First-principles data

- AlAs in F-43m, in compression along [100], other stresses relaxed: DFT (PBEsol) (remark: not checked against measurements) theoretical compressive strength at the first true-stress peak 6.98 GPa, compressive engineering strain at peak stress 20 %